Calculated properties

monoclinic Ni$_4$Au$_2$Ag$_3$ (C2/m, no. 12)
functional: HSE06 hybrid DFT
remark: doubtful
E$_{form}$: 0.00 eV atom⁻¹

β-Y2Si2O7 (C2/m)
functional: MS2
remark: doubtful: it includes the strain energy of another functional's geometry
E$_{form}$: -3.41 eV atom⁻¹

TiWMn4 (F-43m)
functional: r2SCAN+rVV10
remark: doubtful: it includes the strain energy of another functional's geometry
E$_{form}$: 0.12 eV atom⁻¹

orthorhombic Ti$_5$Ir$_6$Cu (Immm, no. 71)
functional: HSE06 hybrid DFT
E$_{form}$: -0.94 eV atom⁻¹

triclinic Ag$_2$B$_2$SSe$_3$ (P1, no. 1), P1 ordered phase, 50% dissimilar pairs
functional: PET-OMat-S (machine-learned potential)
E$_{form}$: -0.11 eV atom⁻¹

monoclinic Pb$_3$Zn$_4$S$_7$ (Cm, no. 8)
functional: HSE06 hybrid DFT
E$_{form}$: -0.67 eV atom⁻¹

CuAl2-type In$_2$Cu (I4/mcm, no. 140)
functional: AM05
remark: doubtful: it includes the strain energy of another functional's geometry
E$_{form}$: -0.02 eV atom⁻¹

C18H16Se2 (P21/c)
functional: HSE06+D3(BJ)
remark: doubtful: it includes the strain energy of another functional's geometry
E$_{form}$: -0.01 eV atom⁻¹

Hg3STe2 (P1)
functional: MACE-MPA-0 (machine-learned potential)
E$_{form}$: -0.12 eV atom⁻¹

Zr3Ni2Si3Ge (Cm)
functional: r2SCAN+rVV10
E$_{form}$: -0.86 eV atom⁻¹

tetragonal Rh$_4$Cu$_2$In$_2$BC (I4/mmm, no. 139)
functional: DFT (PBEsol)
E$_{form}$: -0.15 eV atom⁻¹

orthorhombic SiPtGe (Pnma, no. 62)
functional: DFT (PBEsol)
E$_{form}$: -0.31 eV atom⁻¹

rhombohedral HfSc$_3$Ru$_6$Ni$_2$ (R3m, no. 160)
functional: SOGGA11
E$_{form}$: -0.44 eV atom⁻¹

BaRuSbO6 (P312)
functional: MS-B86bl
remark: doubtful: it includes the strain energy of another functional's geometry
E$_{form}$: -1.57 eV atom⁻¹

rhombohedral Al$_7$P$_2$NSb$_4$ (R3m, no. 160)
functional: PET-OMat-S (machine-learned potential)
E$_{form}$: -0.17 eV atom⁻¹

trigonal Cd$_4$S$_2$SeTe (P3m1, no. 156)
functional: PET-MAD-S 1.6 (machine-learned potential)
E$_{form}$: -0.72 eV atom⁻¹

rhombohedral Ca$_2$Sc$_3$GaB$_4$O$_{14}$ (R3, no. 146)
functional: DFT (PBEsol)
E$_{form}$: -2.88 eV atom⁻¹

monoclinic AuAsSe (P2$_1$/m, no. 11)
functional: r2SCAN meta-GGA
E$_{form}$: 0.03 eV atom⁻¹

orthorhombic Pb$_2$GeO$_4$ (Pnma, no. 62)
functional: SCAN
remark: doubtful: it includes the strain energy of another functional's geometry
E$_{form}$: -1.52 eV atom⁻¹

rhombohedral Rb$_3$NbSeTe$_3$ (R3m, no. 160)
functional: HSE06 hybrid DFT
E$_{form}$: -1.00 eV atom⁻¹

tetragonal ordered Cd$_{0.2}$Mg$_{0.8}$O (I4/mmm, no. 139)
functional: MACE-MPA-0 (machine-learned potential)
E$_{form}$: -2.42 eV atom⁻¹

tetragonal ordered Hf$_{0.5}$Ti$_{1.5}$P (I4mm, no. 107)
functional: PET-OMat-S (machine-learned potential)
E$_{form}$: -1.08 eV atom⁻¹

Zr3TiC2In2 (P3m1)
functional: PET-MAD-S 1.6 (machine-learned potential)
E$_{form}$: -0.82 eV atom⁻¹

orthorhombic Nb$_2$WCo$_4$Ni (Pmmm, no. 47)
functional: TM
remark: doubtful: it includes the strain energy of another functional's geometry
E$_{form}$: -0.06 eV atom⁻¹

Bi5SeS4 (Immm)
functional: DFT-LDA
remark: doubtful: it includes the strain energy of another functional's geometry
E$_{form}$: -0.22 eV atom⁻¹

Co5Si (Cmmm)
functional: BEEF-vdW
E$_{form}$: -0.14 eV atom⁻¹

rhombohedral ordered PbS$_{0.2}$Te$_{0.8}$ (R$\bar{3}$m, no. 166)
functional: PET-OMat-S (machine-learned potential)
E$_{form}$: -0.43 eV atom⁻¹

tetragonal CaCoAuSi$_2$ (I$\bar{4}$m2, no. 119)
functional: DFT-LDA
remark: doubtful: it includes the strain energy of another functional's geometry
E$_{form}$: -0.53 eV atom⁻¹

Ti3In (P4/mmm)
functional: r2SCAN+SOC
E$_{form}$: -0.14 eV atom⁻¹

monoclinic CoPt$_3$GeSi$_3$ (Pm, no. 6)
functional: r2SCAN+rVV10
remark: doubtful: it includes the strain energy of another functional's geometry
E$_{form}$: -0.59 eV atom⁻¹

Cu8Al (I4/mmm)
functional: r2SCAN+SOC
E$_{form}$: -0.09 eV atom⁻¹

tetragonal LiAgSO$_4$ (I$\bar{4}$, no. 82)
functional: vdW-DF
E$_{form}$: -1.32 eV atom⁻¹